Within rev-vdW-DF2, the band of the antisymmetric Mo-Cl stretch of Cl bonded to Mo (one mode per cell) at the reacting site after the step O-H* + (O)2MoCl3* → (O)3MoCl2* + HCl (earlier: MoCl5 binds at O-H and loses Cl as HCl, then the grafted group loses Cl as HCl to another O-H) on amorphous SiO2 surface model (OH coverage = 4.1 nm⁻²) (1.5 nm² cell) (remark: one small patch, and a learned potential made the glass; the product may have lower forms) is found to have an average length of the stretching bonds of 2.274 Å.